Calculated properties

compound & case & method & remark & Maxwell-averaged electron ionisation rate coefficient ⟨σv⟩ at Te = 2 eV [m³/s] & Maxwell-averaged electron ionisation rate coefficient ⟨σv⟩ at Te = 3 eV [m³/s] & Maxwell-averaged electron ionisation rate coefficient ⟨σv⟩ at Te = 5 eV [m³/s] & Maxwell-averaged electron ionisation rate coefficient ⟨σv⟩ at Te = 10 eV [m³/s] \\
\hline
gaseous Ti(OMe)3(OSiMe3) & name: trimethoxo(trimethylsiloxo)titanium & binary-encounter-Bethe (BEB) theory on Hartree-Fock orbitals with an ωB97M-V threshold & not checked against measurements & 4.6e-16 & 4.1e-15 & 3e-14 & 1.7e-13 \\
gaseous GeO2 & name: germanium dioxide & binary-encounter-Bethe (BEB) theory on G0W0 levels//ωB97X-D3(BJ) & not checked against measurements & 7.1e-17 & 7.9e-16 & 6.4e-15 & 3.7e-14 \\